Calculated properties

Crystal	Symmetry	Case	Functional	avg. transverse strain ε_T [%]
tetragonal tungsten disilicide	-	under uniaxial strain of +1% in the [001] direction	GGA-PBEsol	-0.176
CdI2-type vanadium ditelluride	-	under uniaxial strain of +2% in the [0001] direction	PBE+D3(BJ)	-0.437
Th2Sn3Bi3	R-3m	under uniaxial strain of +1.5% in the [0001] direction	r2SCAN meta-GGA	-0.484
BaAl4	I4/mmm	under uniaxial strain of -0.75% in the [001] direction	r2SCAN meta-GGA	0.209
Ag2ZnSnTe4	I-42m	under uniaxial strain of -4.5% in the [001] direction	GGA-PBEsol	1.954
HfZrS4	P-3m1	-3% uniaxial strain along [1-100]	PBE+D3(BJ)	0.541
SnSi5C6	R3	under uniaxial strain of -1.5% in the [1-100] direction	GGA-PBE	0.231
ordered LiTa0.5Nb0.5O3	R-3	under uniaxial strain of -3% in the [11-20] direction	GGA-PBE	0.680